At the PET-OMat-S (machine-learned potential) level, TiVN2(110) (space group P4/mmm) (film thickness 10.3 Å) shows a surface formation energy of 0.86 J/m².